Calculated properties

PrTlS$_{2}$ (R$\bar{3}$m, rhombohedral) (constrained to the KPrS$_{2}$ lattice) was studied in TM, where its calculated band gap equals 0.00 eV.

BaCs$_{2}$Te$_{2}$ (Ibam, orthorhombic) was studied in PET-OMAD-S+D3(BJ) (machine-learned potential), where its energy of formation equals -1.18 eV/atom.